{"compound": "copper magnesium aluminum oxide CuMg14AlO16", "space_group": "P4/mmm", "method": "r2SCAN", "mean Bader basin volume (Cu) [Å³]": 10.4, "mean Bader basin volume (Mg) [Å³]": 4.5, "mean Bader basin volume (Al) [Å³]": 3.4, "mean Bader basin volume (O) [Å³]": 13.8}
{"compound": "Ca-Hg-Cd compound Ca4Hg3Cd", "space_group": "R-3m", "method": "r2SCAN", "mean Bader basin volume (Ca) [Å³]": 15.2, "mean Bader basin volume (Hg) [Å³]": 39.0, "mean Bader basin volume (Cd) [Å³]": 36.2}
{"compound": "Ca-Sc-In compound CaSc5In6", "space_group": "Immm", "method": "r2SCAN", "mean Bader basin volume (Ca) [Å³]": 14.0, "mean Bader basin volume (Sc) [Å³]": 13.7, "mean Bader basin volume (In) [Å³]": 32.5}
{"compound": "dysprosium selenide Dy3Se4", "space_group": "I-43d", "method": "r2SCAN", "mean Bader basin volume (Dy) [Å³]": 16.4, "mean Bader basin volume (Se) [Å³]": 28.2}